DFT results

- isolated N⁰–Co⁰ atom pair, lowest electronic state found, relative to the separated-atom limit: scalar-relativistic MP2 (remark: not checked against measurements; far from CCSD(T), as second order isn't enough) V(r = 1 Å) 13.86 eV, V(r = 1.1 Å) 4.740 eV, V(r = 1.2 Å) -0.983 eV, V(r = 1.3 Å) -4.184 eV, V(r = 1.4 Å) -5.475 eV
- isolated S⁰–Ti⁰ atom pair, lowest electronic state found, relative to the separated-atom limit: scalar-relativistic MP2 (remark: not checked against measurements) V(r = 1 Å) 69.01 eV, V(r = 1.1 Å) 42.95 eV, V(r = 1.2 Å) 27.59 eV, V(r = 1.3 Å) 16.64 eV, V(r = 1.4 Å) 8.673 eV, V(r = 1.5 Å) 3.338 eV
- an isolated pair of neutral Rh and Bi atoms, lowest electronic state found, relative to the separate atoms: scalar-relativistic ωB97M-V (remark: not checked against measurements) V(r = 0.9 Å) 500.0 eV, V(r = 1 Å) 318.6 eV, V(r = 1.1 Å) 206.7 eV
- an isolated pair of neutral Ti and Tc atoms, lowest electronic state found, relative to the separate atoms: scalar-relativistic PBE0 (remark: not checked against measurements) V(r = 1.2 Å) 30.22 eV, V(r = 1.3 Å) 14.92 eV, V(r = 1.4 Å) 5.848 eV, V(r = 1.5 Å) 0.799 eV, V(r = 1.6 Å) -1.705 eV, V(r = 1.8 Å) -3.124 eV
- an isolated pair of neutral P and Ni atoms, lowest electronic state found, relative to the separate atoms: scalar-relativistic ωB97M-V (remark: not checked against measurements) V(r = 0.2 Å) 8010.6 eV, V(r = 0.25 Å) 5046.3 eV, V(r = 0.3 Å) 3295.2 eV, V(r = 0.35 Å) 2230.5 eV, V(r = 0.4 Å) 1548.8 eV, V(r = 0.45 Å) 1105.5 eV
- isolated K⁰–Mn⁰ atom pair, lowest electronic state found, relative to the separated-atom limit: scalar-relativistic Hartree-Fock (remark: not checked against measurements) V(r = 0.5 Å) 934.3 eV, V(r = 0.6 Å) 541.5 eV, V(r = 0.7 Å) 303.9 eV, V(r = 0.8 Å) 181.0 eV, V(r = 0.9 Å) 118.8 eV, V(r = 1 Å) 80.96 eV
- isolated Li⁰–Ca⁰ atom pair, lowest electronic state found, relative to the separated-atom limit: scalar-relativistic r²SCAN (remark: not checked against measurements) V(r = 0.3 Å) 671.6 eV, V(r = 0.35 Å) 470.2 eV, V(r = 0.4 Å) 337.9 eV, V(r = 0.45 Å) 249.5 eV, V(r = 0.5 Å) 189.4 eV, V(r = 0.6 Å) 118.2 eV
- an isolated pair of neutral Li and Tl atoms, lowest electronic state found, relative to the separate atoms: scalar-relativistic Hartree-Fock (remark: not checked against measurements) V(r = 0.125 Å) 9961.7 eV, V(r = 0.15 Å) 7067.0 eV, V(r = 0.2 Å) 3924.7 eV, V(r = 0.25 Å) 2427.1 eV, V(r = 0.3 Å) 1609.6 eV, V(r = 0.35 Å) 1108.1 eV
- isolated Sc⁰–Mn⁰ atom pair, lowest electronic state found, relative to the separated-atom limit: scalar-relativistic ωB97M-V (remark: not checked against measurements) V(r = 0.5 Å) 998.2 eV, V(r = 0.6 Å) 530.3 eV, V(r = 0.7 Å) 284.9 eV, V(r = 0.8 Å) 161.0 eV, V(r = 0.9 Å) 94.54 eV, V(r = 1 Å) 56.97 eV
- an isolated pair of neutral I and Bi atoms, lowest electronic state found, relative to the separate atoms: scalar-relativistic CCSD(T) (remark: not checked against measurements; lacks spin-orbit coupling, which matters here) V(r = 2 Å) 6.203 eV, V(r = 2.2 Å) 1.261 eV, V(r = 2.4 Å) -1.015 eV, V(r = 2.6 Å) -1.905 eV
- isolated S⁰–Ca⁰ atom pair, lowest electronic state found, relative to the separated-atom limit: scalar-relativistic ωB97M-V (remark: not checked against measurements) V(r = 0.45 Å) 996.8 eV, V(r = 0.5 Å) 749.9 eV, V(r = 0.6 Å) 457.7 eV, V(r = 0.7 Å) 300.9 eV, V(r = 0.8 Å) 199.5 eV, V(r = 0.9 Å) 128.1 eV
- isolated Li⁰–B⁰ atom pair, lowest electronic state found, relative to the separated-atom limit: scalar-relativistic r²SCAN (remark: not checked against measurements) V(r = 0.25 Å) 305.7 eV, V(r = 0.3 Å) 211.3 eV, V(r = 0.35 Å) 149.3 eV, V(r = 0.4 Å) 107.6 eV, V(r = 0.45 Å) 79.08 eV, V(r = 0.5 Å) 59.24 eV
- isolated As⁰–Te⁰ atom pair, lowest electronic state found, relative to the separated-atom limit: scalar-relativistic r²SCAN (remark: not checked against measurements; the basis may hold a barely bound electron too tightly) V(r = 0.4 Å) 4876.0 eV
- isolated Fe⁰–W⁰ atom pair, lowest electronic state found, relative to the separated-atom limit: scalar-relativistic LDA (remark: not checked against measurements; lacks spin-orbit coupling, which matters here) V(r = 1 Å) 120.0 eV, V(r = 1.1 Å) 67.68 eV, V(r = 1.2 Å) 36.48 eV, V(r = 1.3 Å) 17.91 eV, V(r = 1.4 Å) 7.116 eV, V(r = 1.5 Å) 1.031 eV
- isolated Na⁰–Si⁰ atom pair, lowest electronic state found, relative to the separated-atom limit: scalar-relativistic Hartree-Fock (remark: not checked against measurements) V(r = 1.4 Å) 10.67 eV, V(r = 1.5 Å) 8.024 eV, V(r = 1.6 Å) 5.932 eV, V(r = 1.8 Å) 2.869 eV, V(r = 2 Å) 0.956 eV, V(r = 2.2 Å) -0.129 eV
- isolated H⁰–Y⁰ atom pair, lowest electronic state found, relative to the separated-atom limit: scalar-relativistic LDA (remark: not checked against measurements) V(r = 0.25 Å) 515.7 eV, V(r = 0.3 Å) 355.0 eV, V(r = 0.35 Å) 256.9 eV, V(r = 0.4 Å) 191.2 eV, V(r = 0.45 Å) 144.4 eV, V(r = 0.5 Å) 109.8 eV
- isolated Cu⁰–Pd⁰ atom pair, lowest electronic state found, relative to the separated-atom limit: scalar-relativistic Hartree-Fock (remark: not checked against measurements) V(r = 0.3 Å) 8419.7 eV, V(r = 0.35 Å) 5655.5 eV, V(r = 0.4 Å) 3918.7 eV, V(r = 0.45 Å) 2817.9 eV, V(r = 0.5 Å) 2055.1 eV, V(r = 0.6 Å) 1066.8 eV
- isolated Ge⁰–Ru⁰ atom pair, lowest electronic state found, relative to the separated-atom limit: scalar-relativistic PBE0 (remark: not checked against measurements) V(r = 0.7 Å) 636.6 eV, V(r = 0.8 Å) 385.1 eV, V(r = 0.9 Å) 241.2 eV, V(r = 1 Å) 152.6 eV, V(r = 1.1 Å) 96.36 eV, V(r = 1.2 Å) 59.98 eV
- isolated Cl⁰–Cr⁰ atom pair, lowest electronic state found, relative to the separated-atom limit: scalar-relativistic LDA (remark: not checked against measurements) V(r = 0.5 Å) 833.7 eV, V(r = 0.6 Å) 490.0 eV, V(r = 0.7 Å) 294.2 eV, V(r = 0.8 Å) 171.7 eV, V(r = 0.9 Å) 102.4 eV, V(r = 1 Å) 64.29 eV
- isolated N⁰–Cl⁰ atom pair, lowest electronic state found, relative to the separated-atom limit: scalar-relativistic LDA (remark: not checked against measurements) V(r = 0.35 Å) 814.5 eV, V(r = 0.4 Å) 580.3 eV, V(r = 0.45 Å) 428.0 eV, V(r = 0.5 Å) 325.8 eV, V(r = 0.6 Å) 201.7 eV, V(r = 0.7 Å) 119.4 eV
- isolated Be⁰–W⁰ atom pair, lowest electronic state found, relative to the separated-atom limit: scalar-relativistic r²SCAN (remark: not checked against measurements; lacks spin-orbit coupling, which matters here) V(r = 2.2 Å) -1.442 eV
- isolated V⁰–Mn⁰ atom pair, lowest electronic state found, relative to the separated-atom limit: scalar-relativistic MP2 (remark: not checked against measurements) V(r = 0.6 Å) 525.8 eV, V(r = 0.7 Å) 273.0 eV, V(r = 0.8 Å) 147.2 eV, V(r = 0.9 Å) 80.13 eV
- an isolated pair of neutral N and Ta atoms, lowest electronic state found, relative to the separate atoms: scalar-relativistic PBE0 (remark: not checked against measurements; lacks spin-orbit coupling, which matters here) V(r = 0.8 Å) 132.1 eV, V(r = 0.9 Å) 73.89 eV, V(r = 1 Å) 40.15 eV, V(r = 1.1 Å) 20.34 eV, V(r = 1.2 Å) 8.480 eV, V(r = 1.3 Å) 1.203 eV
- isolated K⁰–Zn⁰ atom pair, lowest electronic state found, relative to the separated-atom limit: scalar-relativistic LDA (remark: not checked against measurements) V(r = 1.8 Å) 4.960 eV, V(r = 2 Å) 2.918 eV, V(r = 2.2 Å) 1.657 eV, V(r = 2.4 Å) 0.842 eV, V(r = 2.6 Å) 0.347 eV, V(r = 2.8 Å) 0.058 eV